Computed values

trigonal Nb2MoZn6 [P3m1] was studied in r²SCAN, where its average volume per atom equals 14.3 Å^3/atom. HgNi8O9 [R-3m] was studied in r2SCAN+U, where its average volume per atom equals 9.9 Å^3/atom. monoclinic Sc3Se5 [C2/m] was studied in r2SCAN+rVV10, where its average volume per atom equals 24.4 Å^3/atom. Within r²SCAN, hexagonal Si2O3F2 [P6mm] is found to have an average volume per atom of 16.6 Å^3/atom. Within r²SCAN, Al2TaO5 [R-3m] is found to have an average volume per atom of 11.8 Å^3/atom. orthorhombic AgNiFeTiO5 [Pmn21] was studied in r2SCAN+U, where its average volume per atom equals 11.9 Å^3/atom. monoclinic Zn2HfGeO6 [P21/c] was studied in r²SCAN, where its average volume per atom equals 12.2 Å^3/atom. Within r²SCAN, V2NiSn6 [I4/mcm] is found to have an average volume per atom of 20.4 Å^3/atom. Within r2SCAN+U, monoclinic Cu15Fe3Sc16AlTiO38N [Cm] is found to have an average volume per atom of 12.3 Å^3/atom. orthorhombic Sr2ZnO2(SO4) [Pca21] was studied in r²SCAN, where its average volume per atom equals 14.5 Å^3/atom. orthorhombic Sr2ZnGeS5 [Pbca] was studied in r²SCAN, where its average volume per atom equals 24.5 Å^3/atom. Within GGA-PBEsol, tetragonal MgHfFe2Si2H2 [P4mm] is found to have an average volume per atom of 11.3 Å^3/atom.